{"compound": "threefold-coordinated Si atom (O_3≡Si•) near the interface of SiO2 on Si(001) (model 2)", "system": "2.6 Å into the amorphous SiO2 from interface 1, total charge 0, reaction: Si• + H2 → Si-H + H", "method": "RPBE", "remark": "one path at one site in one model; the reactants have a lower arrangement; the same calculation in HSE06 missed its lab check", "activation barrier in the forward direction [eV]": 0.42}
{"compound": "near-interface Si dangling bond with two C and one N back-bonds at nitrided SiO2 on 4H-SiC(11-20)", "system": "0.6 Å into the 4H-SiC from interface 1, total charge 0, reaction: Si-F + H2O → Si-OH + HF", "method": "RPBE", "remark": "one path at one site in one model; an end point may not be fully relaxed; the reactants have a lower arrangement; not checked against measurements", "activation barrier in the forward direction [eV]": 1.11, "energy change of the reaction (products minus reactants) [eV]": 0.75}